Task: estimate the HSE06 result for Mg_Ca^0 in CuMgCa (Pbcm) (supercell size: 24 atoms, reference: pure elements) (remark: doubtful: it includes the strain energy of another functional's geometry).
Answer: defect formation energy 0.34 eV